Calculated properties

crystal & symmetry & theory & remark & result \\
\hline
RhAsSe & Pca21 & DFT (PBEsol) & - & VRH shear modulus G 88.97 GPa; VRH Young's modulus 223.2 GPa; Voigt-Reuss-Hill Poisson ratio ν_VRH 0.254; polycrystalline longitudinal sound velocity 5.732 km s⁻¹; transverse sound velocity vt of the polycrystalline aggregate 3.291 km s⁻¹ \\
hafnium titanium carbide HfTi2C & Cmmm, no. 65 & PET-OMAD-S (machine-learned potential) & - & VRH shear modulus G 82.02 GPa; VRH Young's modulus 199.8 GPa; Voigt-Reuss-Hill Poisson ratio ν_VRH 0.218; polycrystalline longitudinal sound velocity 5.401 km s⁻¹; transverse sound velocity vt of the polycrystalline aggregate 3.242 km s⁻¹; Debye temperature (elastic) 430.8 K \\
Cd2Mg2STe3 & Pmm2, no. 25 & PET-OMAD-S (machine-learned potential) & - & VRH shear modulus G 12.83 GPa; VRH Young's modulus 34.86 GPa; Voigt-Reuss-Hill Poisson ratio ν_VRH 0.359; polycrystalline longitudinal sound velocity 3.553 km s⁻¹; transverse sound velocity vt of the polycrystalline aggregate 1.666 km s⁻¹; Debye temperature (elastic) 177.9 K \\
Cu2InBSe4 & I-4, no. 82 & DFT (r2SCAN) & - & VRH shear modulus G 32.49 GPa; VRH Young's modulus 85.22 GPa; maximum phonon frequency at Γ (simulation cell) 520.9 cm^-1; CuInSe2–CuBSe2 mixing energy (I-42d endmembers as reference) 27.13 meV atom⁻¹; Voigt-Reuss-Hill Poisson ratio ν_VRH 0.311; polycrystalline longitudinal sound velocity 4.551 km s⁻¹ \\
intermetallic Nb5Fe & P4/mmm, no. 123 & MACE-MPA-0 (machine-learned potential) & - & VRH shear modulus G 27.37 GPa; VRH Young's modulus 78.27 GPa; elastic constant C11 268.5 GPa; elastic constant C12 147.0 GPa; elastic constant C13 136.8 GPa; elastic constant C33 298.2 GPa \\
MgSiF6 & Fm-3m, no. 225 & PET-MAD-S 1.6 (machine-learned potential) & - & VRH shear modulus G 48.08 GPa; VRH Young's modulus 122.8 GPa; elastic constant C11 220.8 GPa; elastic constant C12 26.86 GPa; elastic constant C44 28.81 GPa; Voigt-Reuss-Hill Poisson ratio ν_VRH 0.277 \\
intermetallic NbMoNiAl & F-43m, no. 216 & PET-OMat-S (machine-learned potential) & - & VRH shear modulus G 59.99 GPa; VRH Young's modulus 161.5 GPa; elastic constant C11 233.9 GPa; elastic constant C12 145.6 GPa; elastic constant C44 73.70 GPa; Voigt-Reuss-Hill Poisson ratio ν_VRH 0.346 \\
CdAlInGeSbAs3 & P1, no. 1 & PET-OMat-S (machine-learned potential) & - & VRH shear modulus G 26.36 GPa; VRH Young's modulus 67.28 GPa; maximum phonon frequency at Γ (simulation cell) 321.3 cm^-1; CdIn2GeSbAs3–CdAl2GeSbAs3 mixing energy (Cm endmembers as reference) -0.943 meV atom⁻¹; Voigt-Reuss-Hill Poisson ratio ν_VRH 0.276; polycrystalline longitudinal sound velocity 4.124 km s⁻¹ \\
HfPtS2Se2 & C2/m, no. 12 & rVV10 & - & VRH shear modulus G 19.97 GPa; VRH Young's modulus 50.47 GPa; Voigt-Reuss-Hill Poisson ratio ν_VRH 0.264 \\
magnesium arsenide MgAs4 & P21/c, no. 14 & BEEF-vdW & - & VRH shear modulus G 26.27 GPa; VRH Young's modulus 65.56 GPa; maximum phonon frequency at Γ (simulation cell) 269.7 cm^-1; Voigt-Reuss-Hill Poisson ratio ν_VRH 0.248; polycrystalline longitudinal sound velocity 4.215 km s⁻¹; transverse sound velocity vt of the polycrystalline aggregate 2.441 km s⁻¹ \\
Ba3Mg3AsP2H3 & R3, no. 146 & MACE-MPA-0 (machine-learned potential) & - & VRH shear modulus G 29.55 GPa; VRH Young's modulus 73.36 GPa; elastic constant C11 103.8 GPa; elastic constant C12 48.31 GPa; elastic constant C13 25.10 GPa; elastic constant C33 53.99 GPa \\
Ag2B2Te2SSe & C2 & PET-OMat-S (machine-learned potential) & doubtful: the cell is unstable against strain in DFT & VRH shear modulus G 17.08 GPa; VRH Young's modulus 46.86 GPa; Voigt-Reuss-Hill Poisson ratio ν_VRH 0.372; polycrystalline longitudinal sound velocity 3.744 km s⁻¹; transverse sound velocity vt of the polycrystalline aggregate 1.691 km s⁻¹; Debye temperature (elastic) 205.9 K \\